According to r²SCAN, Hf3 Rh4 Sc1 (Pmmm) has a density of states at the Fermi energy of 0.70 per eV per atom.
At the r²SCAN level, Ca2Mg3Au2 (C2/m) shows a density of states at the Fermi energy of 0.43 per eV per atom.
At the r²SCAN level, Cr2 Mn3 V4 (P-3m1) shows a density of states at the Fermi energy of 0.42 per eV per atom.
At the r²SCAN level, Ba1 P1 Pd2 Sb1 (I4/mmm) shows a density of states at the Fermi energy of 0.36 per eV per atom.
At the r²SCAN level, LiLu2Ir (Fm-3m) shows a density of states at the Fermi energy of 0.44 per eV per atom.
At the r²SCAN level, BaCu9Ge4 (I4/mcm) shows a density of states at the Fermi energy of 0.18 per eV per atom.
At the r²SCAN level, Pd5Se8 (F-43m) shows a density of states at the Fermi energy of 0.31 per eV per atom.
At the r²SCAN level, Ca2Ni4InSn3 (P-4m2) shows a density of states at the Fermi energy of 0.59 per eV per atom.
At the r²SCAN level, Au1 Pd1 Si2 Yb1 (I-4m2) shows a density of states at the Fermi energy of 0.60 per eV per atom.
According to r²SCAN, Sc5CoAl4 (P4/mmm) has a density of states at the Fermi energy of 0.37 per eV per atom.
At the r²SCAN level, Ag4 Y2 Zn3 (Fmmm) shows a density of states at the Fermi energy of 0.50 per eV per atom.
At the r²SCAN level, Ni1 Pd5 (P4/mmm) shows a density of states at the Fermi energy of 1.12 per eV per atom.
According to r²SCAN, Mg14 Y1 Zr1 (P-6m2) has a density of states at the Fermi energy of 0.58 per eV per atom.
At the r²SCAN level, Rh3 Sn1 (P6_3/mmc) shows a density of states at the Fermi energy of 0.79 per eV per atom.
At the r²SCAN level, La6Ir3As (P21/m) shows a density of states at the Fermi energy of 0.56 per eV per atom.
At the r²SCAN level, Y5Mg2Fe2 (Cmce) shows a density of states at the Fermi energy of 0.75 per eV per atom.
According to r²SCAN, La8RuIrPt2 (P2/m) has a density of states at the Fermi energy of 0.79 per eV per atom.
At the r²SCAN level, Sn3 Y3 Zn1 (C2/m) shows a density of states at the Fermi energy of 0.47 per eV per atom.
At the r²SCAN level, Al2 C1 O1 Y6 (Fm-3m) shows a density of states at the Fermi energy of 0.41 per eV per atom.
At the r²SCAN level, Au2 Ba5 Rh2 (Cmce) shows a density of states at the Fermi energy of 0.70 per eV per atom.
At the r²SCAN level, Ni1 Pt1 Sc1 Sn1 (F-43m) shows a density of states at the Fermi energy of 0.53 per eV per atom.
At the r²SCAN+rVV10 level, LaPd2Bi2 (P4/nmm) shows a density of states at the Fermi energy of 0.42 per eV per atom.
According to r²SCAN, Ni4 P4 Ta5 (I4/m) has a density of states at the Fermi energy of 0.35 per eV per atom.
According to r²SCAN, Y8GaAl2 (C2/m) has a density of states at the Fermi energy of 0.82 per eV per atom.